intermediate in the aqueous cleavage of the Ge-O bond of Ge(OH)3-OH by OH⁻, 3 further explicit waters, etchant at 1 mol/L, associative path; at this point: adduct by B3LYP-D4/C-PCM -> d(Ge–O) for the bond to the leaving group 1.897 Å
the second transition state in the aqueous cleavage of the Ge-O bond of Ge(OH)3-OSiH3 (a cluster model of SiGe's oxide) by acid hydrolysis with H3O⁺, 4 further explicit waters, etchant at 1 mol/L, associative path; at this point: H transfer by B3LYP-D4/C-PCM -> d(Ge–O) for the bond to the leaving group 1.929 Å, magnitude of the imaginary vibrational frequency 540 cm⁻¹